| Compound | Symmetry | Case | Functional | Result |
|---|---|---|---|---|
| Y2Ir4GeSi3 | P-4m2 | neutral Ir vacancy (site 2 of 3), 30-atom cell | PBEsol | electronic density of states near the Fermi level (within about 0.4 eV) 0.493 states/eV per atom |
| Zr2PdSb3 | P-4m2 | Ti incorporated on the Zr sublattice (Ti(Zr)), 12.5% Ti doping | PBEsol | electronic density of states near the Fermi level (within about 0.4 eV) 0.566 states/eV per atom |
| La5Ag2In | I4/mcm | neutral In vacancy, 32-atom cell | HSE06 | electronic density of states near the Fermi level (within about 0.4 eV) 1.006 states/eV per atom |
| SrNb7O9 | P4/mmm | neutral Nb vacancy (V(Nb)) (site 1 of 3), supercell of 34 atoms | r2SCAN | electronic density of states near the Fermi level (within about 0.4 eV) 0.191 states/eV per atom |
| Co9PdB4P2 | Cmme | middle pair | PBEsol | electronic density of states near the Fermi level (within about 0.4 eV) 0.930 states/eV per atom; spin polarisation of the electronic states near the Fermi level -10.44 %; net μ_spin per cell 3.471 μB; maximum site-projected spin moment 0.455 μB; defect pairing energy (negative when pairing is favourable) -0.107 eV |
| Co5Pt7 | Cm | - | LDA | electronic density of states near the Fermi level (within about 0.4 eV) 1.202 states/eV per atom; spin polarisation of the electronic states near the Fermi level -40.79 %; maximum site-projected spin moment 1.812 μB |
| Y2PTe | P6_3/mmc | Ta incorporated on the Y sublattice (Ta(Y)), site fraction 1/16 | HSE06 | electronic density of states near the Fermi level (within about 0.4 eV) 0.309 states/eV per atom |
| Zr4IrGa | P4/mcc | - | OFR2 | electronic density of states near the Fermi level (within about 0.4 eV) 1.206 states/eV per atom |
| PtPd14Cu | Amm2 | - | r2SCAN | electronic density of states near the Fermi level (within about 0.4 eV) 1.586 states/eV per atom |
| Y6AlSb2 | P-62m | neutral C interstitial (C(i)), supercell of 27 atoms | r²SCAN+SOC | electronic density of states near the Fermi level (within about 0.4 eV) 1.076 states/eV per atom |
| Sc4Zn | I4/mmm | - | optPBE-vdW | electronic density of states near the Fermi level (within about 0.4 eV) 1.516 states/eV per atom |
| TiCrC | R3m | neutral interstitial Cr (Cr(i)), supercell of 36 atoms | MS1 | electronic density of states near the Fermi level (within about 0.4 eV) 0.761 states/eV per atom |
| WTlOBr4 | C2/m | neutral O vacancy, 28-atom cell | r²SCAN+rVV10 | electronic density of states near the Fermi level (within about 0.4 eV) 0.578 states/eV per atom |
| Ba3ScTa2O9 | P-3m1 | - | HSE06 | electronic density of states near the Fermi level (within about 0.4 eV) 0.181 states/eV per atom |
| Zr2V3Ir | R-3m | - | r²SCAN+SOC | electronic density of states near the Fermi level (within about 0.4 eV) 0.782 states/eV per atom |
| TiAl3-type VPt3 | - | Ir incorporated on the vanadium sublattice (Ir(V)), 12.5% Ir doping | rev-vdW-DF2 | electronic density of states near the Fermi level (within about 0.4 eV) 0.957 states/eV per atom; spin polarisation of the electronic states near the Fermi level 16.66 %; net μ_spin per cell 3.756 μB; maximum site-projected spin moment 0.873 μB |
| Pt7Al | Fm-3m | Ga incorporated on the Al sublattice (Ga(Al)), site fraction 1/4 | optB86b-vdW | electronic density of states near the Fermi level (within about 0.4 eV) 0.996 states/eV per atom |
| Ta5W3 | P4/mmm | - | HSE06 | electronic density of states near the Fermi level (within about 0.4 eV) 0.762 states/eV per atom |
| Ba2Co3O5 | Immm | - | r2SCAN | electronic density of states near the Fermi level (within about 0.4 eV) 0.335 states/eV per atom; spin polarisation of the electronic states near the Fermi level -60.95 %; maximum site-projected spin moment 2.595 μB |
| Y5Hf3N8 | R-3m | neutral N vacancy (V(N)) (next to 3 Hf and 3 Y), supercell of 32 atoms | TM | electronic density of states near the Fermi level (within about 0.4 eV) 0.228 states/eV per atom |
| Sc3Rh2PdGa3 | P31m | neutral Pd-on-Sc antisite (Pd(Sc)), supercell of 27 atoms | HSE06 | electronic density of states near the Fermi level (within about 0.4 eV) 0.447 states/eV per atom |
| ZrNiInSe3 | Cmcm | neutral Ni vacancy (V(Ni)), supercell of 36 atoms | optB88-vdW | electronic density of states near the Fermi level (within about 0.4 eV) 0.559 states/eV per atom |
| Sr6RhPt | P-31c | neutral Pt vacancy (V(Pt)), supercell of 32 atoms | optB88-vdW | electronic density of states near the Fermi level (within about 0.4 eV) 0.552 states/eV per atom |
| LaAlPbGe | P3m1 | - | HSEsol | electronic density of states near the Fermi level (within about 0.4 eV) 0.377 states/eV per atom; highest phonon frequency at q = 0 for the cell used in the calculation 294.1 1/cm |
| RuCoCu2Al6 | P3m1 | neutral Cu vacancy (V(Cu)) (next to 8 Al and 3 Co), supercell of 30 atoms | r²SCAN+rVV10 | electronic density of states near the Fermi level (within about 0.4 eV) 0.364 states/eV per atom |
| Sn3CuO4 | - | P incorporated on the O sublattice (P(O)) (next to 4 Sn) in a sheet, site fraction 1/16 | LDA | electronic density of states near the Fermi level (within about 0.4 eV) 0.391 states/eV per atom |
| La2Sc2Bi2P | I4/mmm | - | r2SCAN | electronic density of states near the Fermi level (within about 0.4 eV) 0.863 states/eV per atom |
| Ca2Pt4Al3Si | P-4m2 | - | WC | electronic density of states near the Fermi level (within about 0.4 eV) 0.480 states/eV per atom |
| Ni2Ge | P63/mmc | Al substituting for Ni (14-fold site), 8.33% Al | HSE06 | electronic density of states near the Fermi level (within about 0.4 eV) 0.295 states/eV per atom |
| Co2PtPdSi2 | P4mm | - | HSE06 | electronic density of states near the Fermi level (within about 0.4 eV) 0.384 states/eV per atom |
| Ni2VS4 | Imma | - | PBEsol | electronic density of states near the Fermi level (within about 0.4 eV) 0.585 states/eV per atom; spin polarisation of the electronic states near the Fermi level 9.30 %; maximum site-projected spin moment 0.782 μB |
| rock-salt CdO | - | Ge incorporated on the Cd sublattice (Ge(Cd)), site fraction 1/16 | PBEsol | electronic density of states near the Fermi level (within about 0.4 eV) 0.064 states/eV per atom |